## RbO3Cl in R3m, (11-20) surface, 9.1 Å film
DFT (PBE) results
ionisation energy: 6.27 eV

## TaVC2 in R-3m, Mo-for-Ta substitution (Mo_{Ta}), 1 of 7 replaced
MACE-MPA-0 (machine-learned potential) results
energy of substitution: 1.32 eV

## zinc silicon nitride(11-20) in P3m1, thickness t = 9.2 Å
PET-MAD-S 1.6 (machine-learned potential) results
surface energy: 1.16 J/m2

## HfNbAl6 in C2/m, (010) surface, 5.8 Å film
DFT (PBE) results
DOS within ~0.2 eV of E_F: 0.724 states/eV per atom

## platinum(001), thickness t = 21.8 Å
DFT (r2SCAN) results
work function φ: 5.72 eV
measured: Pt (Fm-3m): work function = 5.6 eV (before Cs adsorption)

## Mg4ZnO5 in C2/m, neutral O vacancy (next to 4 Mg and 2 Zn), 30-atom cell
DFT (PBEsol) results
average displacement of first-nearest-neighbor atoms away from the defect site: -0.047 angstrom
largest displacement of a host atom: 0.320 angstrom

## ScInGaN3 in Cm
DFT (PBEsol) results
average electron effective mass: 0.26 m_0

## GeSi3C3Sn in P3m1
DFT (PBEsol) results
unit cell dimension a: 3.362 angstrom
unit cell dimension c: 11.37 angstrom

## Ge4Si in C2/m, (100) surface, 11.6 Å film, hydrogen-capped
DFT (PBE) results
E_vac − E_CBM: 3.77 eV

## ScInAlN3(11-20) in P3m1, thickness t = 7.8 Å
DFT (PBEsol) results
surface energy: 2.28 J/m2

## PbHgSe2 in R3m, isolated sheet, 2-layer
r2SCAN+D3(BJ) results
remark: doubtful
E_vac − E_CBM: 5.73 eV

## Ge2STe(010) in Cm, thickness t = 8.0 Å
DFT (PBEsol) results
ionisation energy: 4.84 eV

## Sn2Si4C5Ge in Cm, B-for-Si substitution (BSi) (site 1 of 4), 1 of 12 replaced
DFT (PBEsol) results
remark: doubtful
energy of substitution: 0.37 eV

## B2NP(11-20) in R3m, thickness t = 10.1 Å
DFT (PBEsol) results
work function φ: 4.82 eV

## Ga2Te2ClI in P2/m, isolated sheet, 4-layer
PET-MAD-S 1.6+D3(BJ) (machine-learned potential) results
cleavage energy: 0.21 J/m2

## tungsten mononitride(10-10) in P63mc, thickness t = 7.6 Å
DFT (PBE) results
surface energy: 1.31 J/m2